Calculated properties

At the r2SCAN meta-GGA level, Ba2AgTaO6 [Fm-3m] shows a magnetic moment of 0.00 μB per atom. At the r2SCAN meta-GGA level, niobium pyrophosphate [#4] shows an effective density of valence states at 300 K of 1.9e+20 per cm³ and a distance to the next valence band of its spin of 0.01 eV. At the r²SCAN+rVV10 level, Mn1 S5 Ta2 [#63] shows a largest spin moment within a sphere of 2.95 μB. According to r2SCAN meta-GGA, Ge1 La2 Pt2 [#71] has a mean Bader basin volume (La) of 21.4 Å³, a mean Bader basin volume (Pt) of 23.9 Å³ and a mean Bader basin volume (Ge) of 23.0 Å³. At the r2SCAN meta-GGA level, Al1 Au2 Zr3 [#123] shows an electrons per atom (filled shells, Zr 4d) of 3.2, a band centre from the Fermi level (filled shells, Zr 4d) of -1.91 eV, an electrons per atom (filled shells, Au 5d) of 9.5, a band centre from the Fermi level (filled shells, Au 5d) of -5.11 eV, an electrons per atom (filled shells, Al 3p) of 2.3 and a band centre from the Fermi level (filled shells, Al 3p) of -2.60 eV. At the r2SCAN meta-GGA level, Hf3 Ni1 Pt2 Zn3 [#189] shows a volume of 16.4 Å³ per atom. According to r2SCAN meta-GGA, B14 Be1 Li1 [#74] has a field gradient Vzz (Li) of 0.08 ×10²¹ V/m², a field gradient's asymmetry (Li) of 0.32, a quadrupole coupling size (Li) of 0.079 MHz, a highest NQR line (Li) of 0.040 MHz, a field gradient Vzz (Be) of -0.64 ×10²¹ V/m² and a field gradient's asymmetry (Be) of 0.93. At the r2SCAN meta-GGA level, Ti2Pt2GeSi [Pm] shows a formation energy of -1.02 eV per atom. At the r2SCAN meta-GGA level, lanthanum sulfate [#15] shows a mean Bader basin volume (La) of 18.0 Å³, a mean Bader basin volume (S) of 3.5 Å³ and a mean Bader basin volume (O) of 16.1 Å³. According to r²SCAN+U, Cd1 Cl6 K1 Pu1 [#163] has a magnetic moment of 0.56 μB per atom. At the HSE06 hybrid DFT level, Br2 Cr1 F1 In1 [#123] shows a calculated least direct gap of 1.87 eV. At the r2SCAN meta-GGA level, As1 Cu1 Hf2 [#11] shows an electrons per atom (filled shells, Hf 5d) of 3.2, a band centre from the Fermi level (filled shells, Hf 5d) of -2.26 eV, an electrons per atom (filled shells, Cu 3d) of 9.6, a band centre from the Fermi level (filled shells, Cu 3d) of -3.84 eV, an electrons per atom (filled shells, As 4s) of 1.5 and a band centre from the Fermi level (filled shells, As 4s) of -12.44 eV. According to r2SCAN meta-GGA, Sc6MgAl3 [P21/m] has a mean Bader charge (Sc) of 1.07 e and a mean Bader charge (Al) of -2.01 e. At the r2SCAN meta-GGA level, Ca3 N6 Np1 Sc2 [#12] shows an energy above hull of 3 meV/atom, a cohesive energy of 5.62 eV/atom, a density of 5.50 g/cm³ and a formation energy with spin-orbit coupling of -1.692 eV/atom. At the HSE06 hybrid DFT level, F8 Ge3 [#14] shows a calculated band gap of 5.87 eV. At the r²SCAN+rVV10 level, Br1 Cu1 Ga2 Se3 [#8] shows an electron mass (along b) of 0.16 m_e, an electron mass (at 15° from c) of 0.23 m_e and an electron mass (at 15° from the normal to the bc plane) of 0.27 m_e.